DFT results

r2SCAN+rVV10 run on Wulff shape of brookite (Pbca) TiO2, long axis a, bare, built from the faces (001), (010), (100), (111), (210) (remark: not checked against measurements) finished: area share of the (210) faces = 33 %, area share of the (111) faces = 51 %, area share of the (001) faces = 5 %, area share of the (010) faces = 6 %, area share of the (100) faces = 4 %